With SevenNet-0 (machine-learned potential), we obtain for SrCuBr4 in I4/mcm a second-order elastic constant C44 of 2.78 GPa, a VRH Poisson's ratio of 0.390, a longitudinal wave velocity of the polycrystalline aggregate of 2.817 km/s, a polycrystalline transverse sound velocity of 1.198 km/s and an elastic-constant Debye temperature TD of 129.1 K.
With r²SCAN, we obtain for Ta₇TiAu₄ in I4mm a volume per atom of 18 Å³ per atom.
With LDA+U, we obtain for NiMoF₆ in R3̄ (+1.2% uniaxial strain along [0001]) a largest local magnetic moment (spin contribution) of 1.696 Bohr magnetons.
With PET-OMAD-S+D3(BJ) (machine-learned potential), we obtain for Ti₄SnS₁₀ in C2/m (remark: without LO-TO splitting) a top zone-centre optical mode of 383 cm⁻¹.
Calculations on Sn₉Si₂C in P3m1 with GFN1-xTB (tight binding) yield a volume per atom of 28 Å³ per atom.
With PET-OMAD-S (machine-learned potential), we obtain for ordered Cs₀.₂₅K₀.₂₅Na₀.₅CdP in I4mm a volume per atom of 26 Å³ per atom.
Calculations on Cs₂RuCl₅Br in I4mm (+0.75% uniaxial strain along [100]) with GGA-PBEsol yield a magnetic moment per atom of 0.2 μB/atom.
With MACE-MPA-0 (machine-learned potential), we obtain for Au₃In₂ in P3̄m1 a volume per atom of 22 Å³ per atom.
Calculations on Au₂In in Pnma with r²SCAN yield a formation enthalpy of -0.2 eV atom⁻¹.
With TASK, we obtain for LaGaB₂O₆ in R3̄ (on the lattice of YGaB2O6) (remark: doubtful) an orientationally averaged effective hole mass (harmonic average) of 2.116 m_e.
With DD-RSH-CAM, we obtain for LaBiO₃ in C2/m a calculated band gap of 4.0 eV.
With r²SCAN, we obtain for Ga₂BiSbO₈ in Immm (on the lattice of In2BiSbO8) a compression modulus of 81 GPa.